B3 BeSe; DFT-r2SCAN; band edge's slope at 300 K (valence edge at a fixed lattice) 0.19 meV/K; band edge's zero point shift (valence edge at a fixed lattice) 77 meV; band edge's shift at 300 K (valence edge at a fixed lattice) 109 meV
SrZn2As2 (P-3m1); DFT-r2SCAN; band edge's slope at 300 K (valence edge at a fixed lattice) 0.02 meV/K; band edge's zero point shift (valence edge at a fixed lattice) 16 meV; band edge's shift at 300 K (valence edge at a fixed lattice) 19 meV
LiNbO2 (R3m); DFT-r2SCAN; band edge's slope at 300 K (valence edge at a fixed lattice) 0.06 meV/K; band edge's zero point shift (valence edge at a fixed lattice) 68 meV; band edge's shift at 300 K (valence edge at a fixed lattice) 76 meV
Ag2ZnSnTe4 (I-4); DFT-r2SCAN; band edge's slope at 300 K (conduction edge at a fixed lattice) -0.15 meV/K; band edge's zero point shift (conduction edge at a fixed lattice) -12 meV; band edge's shift at 300 K (conduction edge at a fixed lattice) -50 meV
Sr2MgSb2 (Cmc21); DFT-r2SCAN; band edge's slope at 300 K (conduction edge at a fixed lattice) -0.09 meV/K; band edge's zero point shift (conduction edge at a fixed lattice) -23 meV; band edge's shift at 300 K (conduction edge at a fixed lattice) -41 meV
ordered BeSn0.5Si0.5P2 (I-4); DFT-r2SCAN; band edge's slope at 300 K (conduction edge at a fixed lattice) -0.11 meV/K; band edge's zero point shift (conduction edge at a fixed lattice) -39 meV; band edge's shift at 300 K (conduction edge at a fixed lattice) -58 meV
ordered CuIn0.5Ga0.5S2 (I-4); DFT-r2SCAN; band edge's slope at 300 K (conduction edge at a fixed lattice) -0.13 meV/K; band edge's zero point shift (conduction edge at a fixed lattice) -31 meV; band edge's shift at 300 K (conduction edge at a fixed lattice) -57 meV
MgBe2Se3 (Cc); DFT-r2SCAN; band edge's slope at 300 K (valence edge at a fixed lattice) 0.28 meV/K; band edge's zero point shift (valence edge at a fixed lattice) 91 meV; band edge's shift at 300 K (valence edge at a fixed lattice) 142 meV
rhombohedral Al4C3; DFT-r2SCAN; band edge's slope at 300 K (conduction edge at a fixed lattice) -0.20 meV/K; band edge's zero point shift (conduction edge at a fixed lattice) -119 meV; band edge's shift at 300 K (conduction edge at a fixed lattice) -148 meV
ordered Hf0.5Ti0.5O2 (P-1); DFT-r2SCAN; band edge's slope at 300 K (conduction edge at a fixed lattice) -0.25 meV/K; band edge's zero point shift (conduction edge at a fixed lattice) -344 meV; band edge's shift at 300 K (conduction edge at a fixed lattice) -383 meV
chalcopyrite-type BeSiP2; DFT-r2SCAN; band edge's slope at 300 K (conduction edge at a fixed lattice) -0.12 meV/K; band edge's zero point shift (conduction edge at a fixed lattice) -47 meV; band edge's shift at 300 K (conduction edge at a fixed lattice) -66 meV
AgCd2InS4 (I-42m); DFT-r2SCAN; band edge's slope at 300 K (conduction edge at a fixed lattice) -0.15 meV/K; band edge's zero point shift (conduction edge at a fixed lattice) -32 meV; band edge's shift at 300 K (conduction edge at a fixed lattice) -63 meV
cinnabar (HgS) (P3221); DFT-r2SCAN; band edge's slope at 300 K (conduction edge at a fixed lattice) -0.60 meV/K; band edge's zero point shift (conduction edge at a fixed lattice) -66 meV; band edge's shift at 300 K (conduction edge at a fixed lattice) -210 meV
cuprite (Cu2O); DFT-r2SCAN; band edge's slope at 300 K (conduction edge at a fixed lattice) -0.57 meV/K; band edge's zero point shift (conduction edge at a fixed lattice) -51 meV; band edge's shift at 300 K (conduction edge at a fixed lattice) -193 meV
thortveitite-type In2Si2O7; DFT-r2SCAN; band edge's slope at 300 K (valence edge at a fixed lattice) 0.75 meV/K; band edge's zero point shift (valence edge at a fixed lattice) 474 meV; band edge's shift at 300 K (valence edge at a fixed lattice) 606 meV
ordered Cd0.125Zn0.875Se (F-43m); DFT-r2SCAN; band edge's slope at 300 K (valence edge at a fixed lattice) 0.16 meV/K; band edge's zero point shift (valence edge at a fixed lattice) 37 meV; band edge's shift at 300 K (valence edge at a fixed lattice) 71 meV